- Ge-doped polar orthorhombic ZrO2 (Pca2₁) with Ge on 6.25% of cation sites, (001)-oriented film at -3% epitaxial strain, biaxial, one Zr30Ge2O64 special quasirandom structure, uniform switching through the Pbcm phase, oxygen ions passing through the cation planes: DFT (PBEsol) (remark: the same calculation in r2SCAN+rVV10 missed its lab check; real films switch at far lower fields) intrinsic coercive field from the path's steepest slope (forward) 10.8 MV/cm, intrinsic coercive field from the path's steepest slope (backward) 10.6 MV/cm
- Ce-doped o-ZrO2 (Pca2₁) at 12.5% of the cation sites, with the dopants layered in successive adjacent cation planes perpendicular to a, σ = 0, Zr28Ce4O64 cell, uniform +P → tetragonal → −P switching: r2SCAN+rVV10 (remark: this method missed its lab check; real films switch at far lower fields) intrinsic coercive field from the path's steepest slope (forward) 7.3 MV/cm, intrinsic coercive field from the path's steepest slope (backward) 7.4 MV/cm
- Ca-doped polar orthorhombic ZrO2 (Pca2₁) with Ca on 3.12% of cation sites and charge-compensating vacancies on 1.56% of O sites, (001) thin film, in-plane biaxial strain -2%, one Zr31CaO63 quasirandom supercell, homogeneous ferroelectric switching with the path passing through the tetragonal polymorph: r2SCAN+rVV10 (remark: this method missed its lab check; real films switch at far lower fields) intrinsic coercive field from the path's steepest slope (forward) 8.1 MV/cm, intrinsic coercive field from the path's steepest slope (backward) 6.3 MV/cm
- wurtzite Al0.75Sc0.25N with Y on 8.33% of the cation sites, (0001) film at -2% biaxial strain, one quasi-random Al32Sc12Y4N48 cell, uniform polarization reversal through the layered hexagonal structure: DFT-LDA (remark: the same calculation in r2SCAN+rVV10 missed its lab check; real films switch at far lower fields) intrinsic coercive field from the path's steepest slope (forward) 31.6 MV/cm, intrinsic coercive field from the path's steepest slope (backward) 30.4 MV/cm
- wurtzite AlN alloyed with La at 16.7% of the cation sites, (0001) epitaxial film, biaxial strain of -1%, alloy modelled by one Al40La8N48 SQS, spatially uniform P reversal passing through hexagonal BN-like layers: DFT (PBEsol) (remark: the same calculation in r2SCAN+rVV10 missed its lab check; real films switch at far lower fields) intrinsic coercive field from the path's steepest slope (forward) 42.9 MV/cm, intrinsic coercive field from the path's steepest slope (backward) 43.2 MV/cm
- wurtzite Zn0.67Mg0.33O alloyed with Sr at 8.33% of the cation sites, zero stress, one Zn28Mg16Sr4O48 SQS supercell, coherent switching path through the planar layered-hexagonal structure: DFT (r2SCAN) (remark: the same calculation in r2SCAN+rVV10 missed its lab check; real films switch at far lower fields) intrinsic coercive field from the path's steepest slope (forward) 13.2 MV/cm, intrinsic coercive field from the path's steepest slope (backward) 14.2 MV/cm
- Al-doped polar orthorhombic HfO2 (Pca2₁) with Al on 6.25% of cation sites and charge-compensating vacancies on 1.56% of O sites, (111)-oriented film at +2% epitaxial strain, biaxial, one Hf30Al2O63 special quasirandom structure, uniform switching through the Pbcm phase, oxygen ions passing through the cation planes: r2SCAN+rVV10 (remark: this method missed its lab check; real films switch at far lower fields) intrinsic coercive field from the path's steepest slope (forward) 16.0 MV/cm, intrinsic coercive field from the path's steepest slope (backward) 17.1 MV/cm
- polar orthorhombic (Pca21) HfO2 with Sc on 12.5% of the cation sites and F on 6.25% of the anion sites, 0 GPa, one Hf28Sc4O60F4 quasirandom supercell, spatially uniform +P to −P switching, cross-plane oxygen motion through Pbcm: r2SCAN+rVV10 (remark: this method missed its lab check; real films switch at far lower fields) intrinsic coercive field from the path's steepest slope (forward) 16.2 MV/cm, intrinsic coercive field from the path's steepest slope (backward) 16.3 MV/cm